DFT results

Within optB88-vdW//rev-vdW-DF2, the reaction CO* → C* + O* on Si-terminated CoSi2(111) precovered with 16.1 Si per nm² (1.12 nm² cell) (remark: the same calculation in rev-vdW-DF2 missed its lab check on clean surfaces' barriers; the surface itself rearranges) is found to have an activation energy of the reverse reaction from the separately adsorbed products of 1.73 eV. Within r²SCAN+rVV10, polar orthorhombic Hf0.5Zr0.5O2 with Ti substituting for 6.25% of the cations (biaxially strained (+2%) (111) film, single Hf15Zr15Ti2O64 SQS, coherent polarization reversal, O-crossing path through Pbcm (cation planes traversed)) is found to have a volume per cation at the transition state of 33.39 Å³ and a calculated electronic band gap (at the transition state) of 3.43 eV. Within GGA-PBEsol, the band of the wag of OH2 bonded to Ga (mixed with the bend of OH bonded to Ga; the higher in wavenumber of 2 such; 2 modes per cell) on GaN(0001) surface with 75% of the surface Ga sites terminated by OH and 25% by H2O (1.0 nm² surface cell) (remark: the slab has an unscreened polarization field) is found to have a mean harmonic wavenumber weighted by IR intensity of 1137 1/cm. Within ωB97M-V//ωB97X-D3(BJ), gaseous NiCl2(SMe2) (name: dichloro(dimethyl sulfide)nickel) (remark: the singlet is spin-contaminated, so the true gap may differ much) is found to have an electronic energy of the singlet state with respect to the triplet state of 0.46 eV. Within optB88-vdW//rev-vdW-DF2, the reaction Mo(CH2CHCH2)Cp(CO)2* → Mo(CH2CHCH)Cp(CO)2* + H* on Mo(110) precovered with 4.6 H per nm² (supercell area of 1.75 nm²) (remark: the same calculation in rev-vdW-DF2 missed its lab check on clean surfaces' barriers) is found to have a transition-state energy referenced to the vapor-phase reactant of -4.16 eV and a transition-state energy relative to that on the clean surface, both referenced to the gas phase of -0.06 eV. A C atom (in C8H11O2Si; bonded to H and 2 C; one of 5 alike) of the adsorbed product of the step O-H* + SiPh(OMe)3 → O-SiPh(OMe)2* + MeOH on hydroxylated (0001) surface of α-Al2O3 with a bridging OH density of 15.3 nm⁻² (coverage = 0.73/nm2) was studied in HSE06 ΔSCF on r²SCAN+rVV10 geometries (remark: its lab check passed, but had no case like this; the product may have lower forms), where its C 1s binding energy (referenced to the vacuum level of the adsorbate-free surface, calibrated to one measured line) equals 289.41 eV. Within rev-vdW-DF2//PBE0-D3(BJ), the gas-phase reaction CH3CCN(CH3)CH3 → CH3CCNCH3 + CH3 is found to have a reaction enthalpy Δ_rH at T = 298 K of 254.7 kJ/mol. gaseous i-C3F7CN⁺ (doublet, much stretched, cation of: heptafluoroisobutyronitrile) was studied in ωB97X-D3(BJ) (remark: DFT may falsely share the charge between the ion's pieces), where its zero-point energy E_ZP equals 1.257 eV. La–Al co-doped polar o-phase HfO2 (Pca2_1) with La on 6.25% and Al on 6.25% of cation sites, compensated by vacancies on 3.12% of O sites (unstressed, a single quasi-random Hf28La2Al2O62 supercell, uniform P reversal in which polar and spacer layers trade places) was studied in GGA-PBEsol (remark: not checked against measurements; the polar phase is strongly distorted; includes an atom's hop to another site), where its energy difference between the reversed and initial states at fixed dopant positions equals 9.7 meV per formula unit and its P_sp (half the switching charge along c) equals 42.7 μC/cm2. Within HSE, one N atom replacing one O atom in amorphous In-Ga-Zn oxide (In:Ga:Zn atomic ratio 2:2:1) (O site, first-shell In at 2.10, 2.11, 2.16 and 2.65 Å in the undefected cell) (remark: a learned potential made the glass; not checked against measurements, and a related check on crystals missed; a single hole may be bound too weakly; one site in one model) is found to have an E_CBM - E(1+/0) of 0.93 eV, an E_CBM - E(0/1-) of 1.28 eV, an E(1+/0) - E_VBM of 1.47 eV and an E(0/1-) - E_VBM of 1.12 eV. The reaction RuCp2 → C10H9Ru* + H* (by C-H scission, with the H going to the surface's N; RuCp2 = bis(cyclopentadienyl)ruthenium) at a full inhibitor layer of acetylacetone (enol) (bound by Hacac → C5H7O2* + ½ H2; 3.4 per nm²) on clean TiN (100) facet (surface cell area 1.78 nm²) was studied in r²SCAN+rVV10 (remark: not checked against measurements; from a constrained structure, not a true saddle), where its ΔE_TS (vs. separated reactants) equals 4.93 eV, its activation barrier relative to the adsorbed state equals 5.52 eV and its ΔE_TS = E_TS(with inhibitor) − E_TS(without inhibitor), best site on each surface equals 4.69 eV. A Zn atom (bonded to 4 O; 3.95 Å from the defect) at an O vacancy holding one H (charge +1; as H on metal; the missing O was bonded to 2 Ga and 1 Zn; nearest metals Zn at 2.2 Å, Ga at 2.2 Å, Ga at 2.4 Å, Zn at 2.8 Å and Ga at 3.2 Å) in InGaZnO4 in the amorphous state was studied in r²SCAN (remark: not checked against measurements; a learned potential made the glass; without the cell's charged background, about 0.2 eV higher per unit of positive charge; with the core hole its sign may differ), where its initial-state zinc 1s core-electron binding energy minus its mean value in the film without defects equals 0.07 eV and its ΔE_B(Zn 1s, initial state) with respect to the same site in the defect-free cell equals -0.02 eV. Within GGA-PBEsol, AlN (wurtzite), Sb content 8.33% of cation sites (zero stress, one Al44Sb4N48 special quasirandom structure (SQS), single-domain) (remark: the same calculation in r2SCAN+rVV10 missed its lab check) is found to have a piezoelectric coefficient d33 of 4.0 pm/V, a piezoelectric coefficient d31 of -1.9 pm/V, a piezoelectric coefficient d15 of -1.4 pm/V and a piezoelectric strain coefficient d33,f of a laterally clamped film, along c of 2.78 pm/V. Within r²SCAN, an O atom (bonded to 1 In and 2 Ga; 3.19 Å from the defect) at interstitial H (charge +1; as a hydroxyl; nearest metals In at 2.3 Å, In at 2.5 Å, In at 2.6 Å, Ga at 2.6 Å and In at 3.2 Å) in amorphous InGaZnO_x (In/Ga/Zn molar ratio 5/1/3) (remark: not checked against measurements; a learned potential made the glass; without the cell's charged background, about 0.2 eV higher per unit of positive charge; with the core hole its sign may differ) is found to have an initial-state oxygen 1s core-electron binding energy minus its mean value in the film without defects of 0.41 eV and a ΔE_B(O 1s, initial state) with respect to the same site in the defect-free cell of 0.04 eV. Within r²SCAN+rVV10, a free-standing (101) film of 6 cation layers cut from rutile (P42/mnm) SnO2 (with 1 HCl taken up on each face per 27 Å² cell) (remark: not checked against measurements) is found to have a mean effective coordination number CN_eff for cation plane 1 from the top surface and its counterpart from the bottom surface of 5.4, a mean effective coordination number CN_eff for cation plane 2 from the top surface and its counterpart from the bottom surface of 6.0 and a mean effective coordination number CN_eff for cation plane 3 from the top surface and its counterpart from the bottom surface of 6.0. A surface Cu atom (bonded to 9 Cu, and to N of the adsorbate; 0.2 Å above the adsorbate-free surface's top heavy atom) beside intact adsorbed MeNH2 on bare (111)-oriented copper surface (coverage = 1.14/nm2) was studied in r²SCAN ΔSCF on r²SCAN+rVV10 geometries (remark: its lab check passed, but had no case like this), where its Fermi-referenced Cu 2p3/2 XPS binding energy calibrated to a single measured peak equals 932.50 eV, its Cu 2p3/2 relative binding energy (substrate line set to zero) equals -0.30 eV, its Cu 2p3/2 XPS shift due to initial-state effects, measured from the substrate's own peak equals -0.18 eV and its Cu 2p3/2 final-state shift vs. the substrate line equals -0.12 eV. Mercury incorporated on the gallium sublattice in β-Ga2O3 in C2/m (Ga sublattice position coordinated by 6 O atoms, mean separation 2.00 Å, total spin magnetization 1 μB (charge state 0), 0 μB (charge state -1)) was studied in HSE06 + one-dimensional multiphonon theory (remark: the host also self-traps holes; from an extrapolated curve; other routes probably dominate; near or past the s-wave limit, so it only shows fast capture; such values missed their lab check badly, and real capture can be far faster), where its hole trapping cross-section at 300 K, direct multiphonon mechanism, trap charge -1 before capture equals 1.7e-15 cm², its hole trapping cross-section at 150 K, direct multiphonon mechanism, trap charge -1 before capture equals 1.4e-15 cm², its hole trapping cross-section at 450 K, direct multiphonon mechanism, trap charge -1 before capture equals 2.6e-15 cm², its direct multiphonon rate coefficient for hole capture at T = 300 K into the defect with initial charge q = -1 equals 1.1e-08 cm³/s and its E_a(σ_p) near 300 K, q = -1 before capture equals 0.02 eV. Within r²SCAN+rVV10, Zn and Ge co-doped wurtzite AlN (25% and 25% of cation sites, respectively) (zero stress, one Al24Zn12Ge12N48 special quasirandom structure (SQS)) is found to have an effective coordination number (ECN) of N of 3.8 and an average length of bonds to N of 1.903 Å. The band of the bend of OH bonded to Si (mixed with the Si-O stretch of OH bonded to Si; motion of the slab's own bonds; the lower in wavenumber of 2 such; one mode per cell) at the reacting site before the step O-H* + SiCl4 → O-SiCl3* + HCl on amorphous SiO2 with 4.1 OH per nm² (1.5 nm² cell) was studied in GGA-PBEsol (remark: not checked against measurements; one small patch, and a learned potential made the glass; less sure, as it couples to atoms that were held; rough, from few k-points), where its total in-plane IR intensity per cell (both components added) equals 380 km/mol. hexagonal MoSn2 in P6_222 (structure optimized with r2SCAN) was studied in r²SCAN + SOC + Boltzmann transport with a constant mean free path (remark: the same calculation in r2SCAN missed its lab check; so anisotropic that a polycrystal's value can lie far from the mean), where its apparent Hall density at T = 295 K based on the magnitude of the average R_H equals 1.28 ×10²² cm⁻³ and its μ_H(295 K) per nm of mean free path equals 1.61 cm²/Vs. Within ωB97M-V//ωB97X-D3(BJ), the gas-phase dissociative ionization e⁻ + VI3 → VI2 + I⁺ + 2 e⁻ (remark: not checked against measurements; includes a large, rough spin-orbit shift) is found to have a 0 K thermochemical threshold energy of 12.13 eV. Within HSE, an O vacancy near the interface of HfO2/SiO2 on the Si(110) substrate (1.0 Å into the amorphous SiO2 from interface 2, the first interface of SiO2 with HfO2, at a site bonded to 2 Hf + 1 Si) (remark: one site in one model) is found to have a net spin polarization N↑ − N↓ in charge state +2 of 0.00 μ_B and a shortest interatomic distance across the vacant site, Si-Hf, for charge state q = +2 of 2.94 Å. wurtzite AlN with Ca on 16.7% of the cation sites and Zr on 16.7% of the cation sites ((0001) film at +2% biaxial strain, one quasi-random Al32Ca8Zr8N48 cell) was studied in DFT-LDA (remark: the same calculation in r2SCAN+rVV10 missed its lab check), where its ε_xx^∞ (x ⊥ c) equals 5.59 and its high-frequency relative permittivity ε_∞ along c equals 5.82. An O atom (neighbours Ga at 1.84 Å (which has 4 O), Zn at 1.96 Å (4 O), Zn at 2.05 Å (4 O); 5.2 Å from the defect) at an O vacancy (charge +1; the missing O was bonded to 3 Ga; nearest metals Ga at 1.5 Å, Ga at 2.2 Å, Ga at 2.6 Å, Zn at 3.3 Å and Ga at 3.3 Å) in amorphous Ga-Zn oxide (Ga:Zn = 2:1) was studied in HSE06 on r²SCAN geometries (remark: not checked against measurements; a learned potential made the glass; this form is never the stable one in HSE06), where its ¹⁷O isotropic hfcc equals -67.0 MHz, its principal ¹⁷O HFCC (smallest in magnitude) equals -56.5 MHz, its intermediate-magnitude principal value of the ¹⁷O hyperfine tensor equals -56.7 MHz and its ¹⁷O HFC tensor principal value of greatest magnitude equals -87.9 MHz.